Calculated properties

- reidite (ZrSiO4) [I41/a], +2% biaxial strain in the (100) plane, other dimensions held: PBE0@PBE theoretical smallest direct gap 7.123 eV
- Cd2SnSiN4 [Pc]: HSE06@PBE theoretical smallest direct gap 1.620 eV